Computed values

[RPBE//rev-vdW-DF2] atomic hydrogen adsorbed on molybdenum (110) with carbon preadsorbed at 9.1 atoms/nm², 1.75 nm² cell (remark: the same calculation in rev-vdW-DF2 missed its lab check on clean surfaces; the surface itself rearranges; the layer rearranges into a lower form than its reference; may include a further rebuilding of the surface; the clean surface's cell may differ in width): change in E_ads with respect to the pristine surface (positive = less strongly bound) = -0.60 eV